Computed values

Task: estimate the GGA-PBEsol result for trigonal Cd6 S4 Se1 Te1 (P3m1).
Answer: V/N 26.7 Å³/atom

Task: estimate the PET-OMAD-S (machine-learned potential) result for tetragonal Cu1 Nb2 Sb3 (P-4m2).
Answer: V/N 19.3 Å³/atom